Calculated properties

Crystal & Functional & Remark & Energy of substitutional Re relative to the lowest-energy Re configuration there [eV] \\
\hline
Re diffusion in bulk fcc Rh & DFT (PBEsol) & the same calculation in r2SCAN missed its lab check & 0.00 \\